At the RPBE//rev-vdW-DF2 level, hydrogen abstraction from H<sub>2</sub>O<sub>2</sub>* by iPr-amd* yielding OOH* and HiPr-amd* on the (0001) surface of cobalt (HiPr-amd: N,N'-diisopropylacetamidine, iPr-amd: N,N'-diisopropylacetamidinate) (remark: the path may rise further; only an estimate, as no saddle converged; a reactant or product has no intact minimum; further bonds break past the saddle) shows an activation barrier from the separately adsorbed reactants of 0.80 eV.
According to r²SCAN molecular dynamics, one impact of a neutral 25 eV Kr atom on (100)-oriented Si slab with a 2×1 reconstruction and every dimer atom singly terminated by H (perpendicular incidence, target point 0.1 Å from the highest Si, line 0.58 Å from H lying 1.4 Å above the top and 0.10 Å from Si lying at the top, substrate at 0 K, depth zero at the host's highest atom and negative above it) (remark: one trajectory, not a mean) has a gain in potential energy (at 1.3 fs) of 0.00 eV, a gain in potential energy (at 9.8 fs) of 0.11 eV, a gain in potential energy (at 18.5 fs) of 0.83 eV, a gain in potential energy (at 26.9 fs) of 1.95 eV, a gain in potential energy (at 36.6 fs) of 4.98 eV and a gain in potential energy (at 46.7 fs) of 8.72 eV.
At the r²SCAN+rVV10 level, an isolated slab with 6 metal-atom layers built from bulk P21/c HfO<sub>2</sub> in the (-111) orientation (bare, doped with 2 N for O and 1 O vacancy per 44 Å² cell, dopants in the second cation layer) (remark: not checked against measurements; includes a move of the O vacancy to the surface; the k-mesh can miss a band edge) shows an ionisation energy (face near the dopants) of 6.30 eV, an electron affinity (face near the dopants) of 2.12 eV, an electron affinity (far face) of 2.67 eV and a calculated band gap (counting any surface states) of 4.18 eV.
According to HSE, a pair made of an Al monovacancy and C at the Al position (VAl–CAl) in corundum (aluminum(III) oxide) (charge +3, spin 5/2, about C1 symmetry, nucleus: O with 3 Al at 1.86 to 1.94 Å, 8.9 Å from the atom with the most spin, mean of 2 alike) has a net p spin on the atom (in its PAW sphere) of 0.635 electrons.